Calculated properties

Task: estimate the r2SCAN result for tetragonal intermetallic LuHfAu4 in P4/mmm.
Answer: atomic volume 19.0 Å3/atom

Task: estimate the r²SCAN+rVV10 result for La2Br in P-3m1.
Answer: magnetic moment 0.25 μB per atom